Calculated properties

## Si-O hydrolysis step in acidic wet etching of SiO₂ (modeled by the Si(OH)₃-OSi(OH)₃ cluster) with aqueous H₃O⁺, 1 further explicit water, etchant at 1 mol/L, associative path
ωB97M-V/SMD//B3LYP-D4 results
remark: this method missed its lab check; with so few waters the separated reactants lie too high, so the etchant seems too reactive
gas-phase electronic component of the free-energy barrier at 25 °C: -55.3 kJ mol⁻¹
continuum solvation component of the Gibbs free energy barrier at 25 °C: 83.8 kJ mol⁻¹
ΔZPE‡ at 25 °C: 10.3 kJ mol⁻¹
thermal enthalpy component of the free energy barrier at 25 °C: -1.6 kJ mol⁻¹
entropic barrier −TΔS‡ at 25 °C: 45.9 kJ mol⁻¹

## Si-O hydrolysis step in acidic wet etching of SiO₂ (modeled by the Si(OSiH₃)(OH)F-OSiH₃ cluster) with aqueous H₃O⁺, 3 added explicit waters, c(etchant) = 1 mol/L, along the associative path
ωB97M-V/SMD//B3LYP-D4 results
remark: this method missed its lab check; probably too high, as the hydronium must stay beside the bond
gas-phase electronic component of the free-energy barrier at 25 °C: 52.3 kJ mol⁻¹
continuum solvation component of the Gibbs free energy barrier at 25 °C: -43.1 kJ mol⁻¹
ΔZPE‡ at 25 °C: 8.2 kJ mol⁻¹
thermal enthalpy component of the free energy barrier at 25 °C: -9.1 kJ mol⁻¹
entropic barrier −TΔS‡ at 25 °C: 74.8 kJ mol⁻¹

## the aqueous cleavage of the Si-O bond of Si(OSi(OH)3)2(OH)-OSi(OH)3 (a cluster model of SiO2) by F⁻, 3 further explicit waters, etchant at 1 mol/L, associative path
ωB97M-V/SMD//B3LYP-D4 results
remark: this method missed its lab check
gas-phase electronic component of the free-energy barrier at 25 °C: 25.0 kJ mol⁻¹
continuum solvation component of the Gibbs free energy barrier at 25 °C: 20.7 kJ mol⁻¹
ΔZPE‡ at 25 °C: 6.2 kJ mol⁻¹
thermal enthalpy component of the free energy barrier at 25 °C: -4.1 kJ mol⁻¹
entropic barrier −TΔS‡ at 25 °C: 9.8 kJ mol⁻¹

## aqueous cleavage of the Ge-O bond of GeH2(GeH3)-OH (a cluster model of germanium) by H2O2 (keeping its O-O bond), 3 added explicit waters, c(etchant) = 1 mol/L, along the associative path
ωB97M-V/SMD//B3LYP-D4 results
remark: this method missed its lab check
gas-phase electronic component of the free-energy barrier at 25 °C: 10.6 kJ mol⁻¹
continuum solvation component of the Gibbs free energy barrier at 25 °C: 32.5 kJ mol⁻¹
ΔZPE‡ at 25 °C: 0.6 kJ mol⁻¹
thermal enthalpy component of the free energy barrier at 25 °C: -2.6 kJ mol⁻¹
entropic barrier −TΔS‡ at 25 °C: 57.4 kJ mol⁻¹

## aqueous cleavage of the Si-O bond of Si(OSiH3)2(CH3)-OSiH3 (a cluster model of a low-k organosilicate) by water (helped by F⁻), 3 added explicit waters, c(etchant) = 1 mol/L, along the associative path
ωB97M-V/SMD//B3LYP-D4 results
remark: this method missed its lab check
gas-phase electronic component of the free-energy barrier at 25 °C: -28.8 kJ mol⁻¹
continuum solvation component of the Gibbs free energy barrier at 25 °C: 63.3 kJ mol⁻¹
ΔZPE‡ at 25 °C: 7.5 kJ mol⁻¹
thermal enthalpy component of the free energy barrier at 25 °C: -4.8 kJ mol⁻¹
entropic barrier −TΔS‡ at 25 °C: 66.2 kJ mol⁻¹

## aqueous cleavage of the Ge-Ge bond of Ge(OH)2-Ge on an edge of a ten-atom cage cut from germanium and capped with H, as on a (100) face (a cluster model of germanium) by HF, 3 added explicit waters, c(etchant) = 1 mol/L, along the associative path
ωB97M-V/SMD//B3LYP-D4 results
remark: this method missed its lab check; ωB97M-V's barriers for Ge and SiGe are far above those from measured etch rates
gas-phase electronic component of the free-energy barrier at 25 °C: 49.2 kJ mol⁻¹
continuum solvation component of the Gibbs free energy barrier at 25 °C: 14.7 kJ mol⁻¹
ΔZPE‡ at 25 °C: 5.5 kJ mol⁻¹
thermal enthalpy component of the free energy barrier at 25 °C: 0.5 kJ mol⁻¹
entropic barrier −TΔS‡ at 25 °C: 52.0 kJ mol⁻¹

## aqueous cleavage of the Si-O bond of Si(SiH3)3-OH (a cluster model of silicon) by HF with H3O⁺, 3 extra explicit H2O, [preassociated etchant] = 1 M, direct route, no adduct
ωB97M-V/SMD//B3LYP-D4 results
remark: this method missed its lab check
gas-phase electronic component of the free-energy barrier at 25 °C: -50.5 kJ mol⁻¹
continuum solvation component of the Gibbs free energy barrier at 25 °C: 37.6 kJ mol⁻¹
ΔZPE‡ at 25 °C: 4.7 kJ mol⁻¹
thermal enthalpy component of the free energy barrier at 25 °C: 1.2 kJ mol⁻¹
entropic barrier −TΔS‡ at 25 °C: 52.5 kJ mol⁻¹

## aqueous oxidation of the Si-H bond of Si(SiH3)3-H (a cluster model of silicon) by H2O2 with NH3, stepwise oxidation by 1 molar preassociated etchant with 3 added explicit waters
ωB97M-V/SMD//B3LYP-D4 results
remark: this method missed its lab check; probably too high, as this functional overestimates saddles with a long O-O bond
gas-phase electronic component of the free-energy barrier at 25 °C: 81.6 kJ mol⁻¹
continuum solvation component of the Gibbs free energy barrier at 25 °C: -6.9 kJ mol⁻¹
ΔZPE‡ at 25 °C: 0.2 kJ mol⁻¹
thermal enthalpy component of the free energy barrier at 25 °C: 1.5 kJ mol⁻¹
entropic barrier −TΔS‡ at 25 °C: 51.9 kJ mol⁻¹

## reaction of NH₂O⁻(aq) with the low-k SiOCH model cluster Si(CH₃)₃-OSiH₃ that cleaves the Si–O bond, 3 added explicit waters, c(etchant) = 1 mol/L, along the associative path
ωB97M-V/SMD//B3LYP-D4 results
remark: this method missed its lab check
gas-phase electronic component of the free-energy barrier at 25 °C: -50.4 kJ mol⁻¹
continuum solvation component of the Gibbs free energy barrier at 25 °C: 38.5 kJ mol⁻¹
ΔZPE‡ at 25 °C: 11.4 kJ mol⁻¹
thermal enthalpy component of the free energy barrier at 25 °C: -0.9 kJ mol⁻¹
entropic barrier −TΔS‡ at 25 °C: 55.3 kJ mol⁻¹

## oxidative attack by aqueous H₂O₂ on the Ge–H bond of the Ge model cluster GeH(GeH₃)₂-H, 3 extra explicit waters, c(etchant) = 1 mol/L, oxidation in one step
ωB97M-V/SMD//B3LYP-D4 results
remark: this method missed its lab check; B3LYP-D4 and ωB97M-V disagree, so the saddle may be misplaced; probably too high, as this functional overestimates saddles with a long O-O bond; ωB97M-V's barriers for Ge and SiGe are far above those from measured etch rates
gas-phase electronic component of the free-energy barrier at 25 °C: 83.9 kJ mol⁻¹
continuum solvation component of the Gibbs free energy barrier at 25 °C: 32.6 kJ mol⁻¹
ΔZPE‡ at 25 °C: -6.6 kJ mol⁻¹
thermal enthalpy component of the free energy barrier at 25 °C: 1.6 kJ mol⁻¹
entropic barrier −TΔS‡ at 25 °C: 48.1 kJ mol⁻¹

## aqueous cleavage of the Al-O bond of Al(OH)2(H2O)-OSi(OH)3 (a cluster model of a silicate of Al) by NH2OH (by its O), explicit solvation by 3 further H2O, 1 mol dm⁻³ etchant, mechanism in which the metal first coordinates the new ligand
ωB97M-V/SMD//B3LYP-D4 results
remark: this method missed its lab check; the metal has fewer neighbors than in many solids, so may react far more easily than its film; the metal may hold too few waters; ωB97M-V's barriers on metals are below measured ones; forms with a further bridge, which can be much lower, were left out
gas-phase electronic component of the free-energy barrier at 25 °C: 98.6 kJ mol⁻¹
continuum solvation component of the Gibbs free energy barrier at 25 °C: -43.7 kJ mol⁻¹
ΔZPE‡ at 25 °C: -3.8 kJ mol⁻¹
thermal enthalpy component of the free energy barrier at 25 °C: -4.7 kJ mol⁻¹
entropic barrier −TΔS‡ at 25 °C: 9.6 kJ mol⁻¹

## HF-mediated Si–N bond scission in aqueous solution at a SiH-NH vertex of the Si₄(NH)₆ cage (silicon nitride cluster model, H on the other vertices), 3 added explicit waters, c(etchant) = 1 mol/L, along the associative path
ωB97M-V/SMD//B3LYP-D4 results
remark: this method missed its lab check; ωB97M-V's Si-N barriers are far below those from measured etch rates
gas-phase electronic component of the free-energy barrier at 25 °C: -32.7 kJ mol⁻¹
continuum solvation component of the Gibbs free energy barrier at 25 °C: -13.4 kJ mol⁻¹
ΔZPE‡ at 25 °C: 14.3 kJ mol⁻¹
thermal enthalpy component of the free energy barrier at 25 °C: 1.4 kJ mol⁻¹
entropic barrier −TΔS‡ at 25 °C: 48.8 kJ mol⁻¹